Computed values

With MACE-MPA-0 (machine-learned potential), we obtain for Pd<sub>Ni</sub> in HfCoNiIn in F-43m, cubic (1/8 substitution) a substitution energy of -0.3 eV.